Calculated properties

HISS predicts that the (110) surface of Y3Rh2Sn (P4/mmm) (9.5 Å film) has an electron work function of 3.55 eV.
LDA gives a CoRh(10-10) slab (P-3m1) (film thickness 9.0 Å) an electron work function of 4.78 eV.